Computed values

Ti3MoNi2 (P4/mmm) | PBEsol | DOS within ~0.4 eV of EF: 1.074 states/eV per atom
theta-Al2Cu | WC | DOS within ~0.4 eV of EF: 0.342 states/eV per atom
Co6Zn3Si2Ge (Cmmm) | r²SCAN+SOC | DOS within ~0.4 eV of EF: 0.538 states/eV per atom
YPt2Zn3 (Cmmm) | PBEsol | DOS within ~0.4 eV of EF: 0.458 states/eV per atom | highest zone-center phonon frequency of the computed cell: 263.9 cm⁻¹